1. Ti(N(CH3)2)Cp adsorbed on Si/Ti-terminated C54-TiSi2(131) (axes a < b < c): rev-vdW-DF2 longest Ti-C bond length within the adsorbate 2.40 Å, longest C-C bond length within the adsorbate 1.44 Å